DFT results

BaMnPBi (space group I-4m2), on the lattice of BaMnPSb by GGA-PBEsol → mean distance to the closest neighbouring atom 2.769 Å, ⟨d⟩ from the Bi site to its 4 NNs 2.985 Å
MnFePd2 (space group I-4m2) by r2SCAN+rVV10 → theoretical energy band gap 0.00 eV